Computed values

S substituting for Si at the metastable form of the coincidence interface of Si-terminated NiSi2(111) with O-terminated α-quartz SiO2(0001), most stable site, one solute atom per 0.88 nm², matched at 7:4 surface cells, rotated by 19.1°, SiO2 strained by 2.4% and 2.4%
functional: DFT (r2SCAN)
remark: an idealized interface, with no sites tried inside the SiO2; the partner has distorted; the clean interface may be only metastable; the two sides sheared, so it depends on the coverage
minimum S-Si distance from the solute: 2.13 Å
minimum S-O distance from the solute: 2.89 Å
q_Bader of the S solute: -1.36 e
Voronoi volume VV of solute S: 20.1 Å^3

S on the Co site at the Σ11 (113)[1-10] symmetric tilt grain boundary in fluorite CoSi2, most stable solute configuration, Γ = 1/0.94 atoms/nm²
functional: DFT (r2SCAN)
minimum S-Si distance from the solute: 2.18 Å
minimum S-Co distance from the solute: 2.22 Å
q_Bader of the S solute: -1.35 e
Voronoi volume VV of solute S: 14.1 Å^3

S substituting for Co at the coincidence interface of Si-terminated CoSi2(111) with β-Si3N4(0001), most stable site, one solute atom per 0.49 nm², matched at 4:1 surface cells, rotated by 0°, Si3N4 strained by -1.2% and -1.2%
functional: DFT (r2SCAN)
remark: an idealized interface, with no sites tried inside the Si3N4
minimum S-Si distance from the solute: 2.38 Å
minimum S-N distance from the solute: 3.15 Å
q_Bader of the S solute: -1.29 e
Voronoi volume VV of solute S: 15.7 Å^3

S on the Si site at the Σ11 (113)[1-10] symmetric tilt grain boundary in fluorite NiSi2, most stable solute configuration, Γ = 1/0.72 atoms/nm²
functional: DFT (r2SCAN)
minimum S-Si distance from the solute: 2.13 Å
minimum S-Ni distance from the solute: 2.21 Å
q_Bader of the S solute: -0.98 e
Voronoi volume VV of solute S: 16.2 Å^3

S on the Co site at the coincidence interface between CoAl(110) and Si-terminated 3C-SiC(111), preferred site, area per solute 0.90 nm², surface cell ratio 8:11, relative rotation 12.4°, residual SiC strain 3.1% / -3.3%
functional: DFT (r2SCAN)
remark: an idealized interface, with no sites tried inside the SiC; the host has moments that may be an artifact; the interface was relaxed in a higher electronic state
minimum S-Si distance from the solute: 2.11 Å
minimum S-Al distance from the solute: 2.21 Å
minimum S-Co distance from the solute: 2.24 Å
minimum S-C distance from the solute: 2.88 Å
q_Bader of the S solute: -1.70 e
magnetic moment of the S solute (Hirshfeld): 0.00 Bohr magnetons

S substituting for Ti at the metastable form of the coincidence interface of C54 TiSi2(001) with N-terminated TiN(111), most stable site, one solute atom per 1.38 nm², matched at 7:19 surface cells, rotated by 4.2°, TiN strained by -3.1% and -3.6%, with a the shortest axis and c the longest
functional: DFT (r2SCAN)
remark: an idealized interface, with no sites tried inside the TiN; the clean interface may be only metastable
minimum S-Si distance from the solute: 2.18 Å
minimum S-Ti distance from the solute: 2.53 Å
minimum S-N distance from the solute: 2.69 Å
q_Bader of the S solute: -1.46 e
Voronoi volume VV of solute S: 15.0 Å^3

S substituting for Al at the coincidence interface of Al3Sc(111) with Si-terminated 3C-SiC(111), preferred site, area per solute 1.16 nm², surface cell ratio 4:13, relative rotation 13.9°, residual SiC strain 4.1% / 4.1%
functional: DFT (r2SCAN)
remark: an idealized interface, with no sites tried inside the SiC
minimum S-Si distance from the solute: 2.18 Å
minimum S-Al distance from the solute: 2.44 Å
minimum S-Sc distance from the solute: 2.77 Å
q_Bader of the S solute: -1.66 e
magnetic moment of the S solute (Hirshfeld): 0.00 Bohr magnetons
Voronoi volume VV of solute S: 18.3 Å^3